Simulation summary

Task: estimate the HSE result for Y2AuIr [Fm-3m, #225].
Answer: calculated energy gap 0.00 eV

Q: What does GGA-PBEsol give for Ga2Al4N3As3 [Cm]?
A: The DOS within ~0.4 eV of EF is 0.123 states/eV per atom.

Task: estimate the GLLB-SC result for Li2AgAsSeS3 [Cm, #8].
Answer: calculated lowest direct bandgap 2.889 eV

Task: estimate the r2SCAN+SOC result for MgY2 [I4/mmm, #139] (+1.5% (100) biaxial strain).
Answer: DOS within ~0.2 eV of EF 1.339 states/eV per atom, average Fermi velocity 2.167 10⁵ m/s, strain energy 2.751 meV/atom and average in-plane stress (tensile positive) 0.924 GPa

Q: What does r²SCAN give for InB2NSb2 [P3m1, #156]?
A: The DOS within ~0.2 eV of EF is 0.075 states/eV per atom, the Voigt–Reuss–Hill shear modulus is 63.70 GPa, the Young's modulus (Voigt–Reuss–Hill average) is 157.1 GPa, the c11 is 202.6 GPa, the c12 is 54.44 GPa and the c13 is 36.56 GPa.

Task: estimate the r²SCAN result for V10NbW [P2/m, #10].
Answer: calculated energy gap 0.00 eV

Q: What does HSE give for TiPd2 [I4/mmm, #139] (uniaxial strain ε = -3% along [100])?
A: The DOS within ~0.2 eV of EF is 0.380 states/eV per atom and the average Fermi velocity is 4.996 10⁵ m/s.

Task: estimate the LDA result for ScGaAlN3 [P3m1, #156] (+1.8% shear, axes [0001] and [11-20]).
Answer: strain energy 1.228 meV/atom and shearing stress 2.314 GPa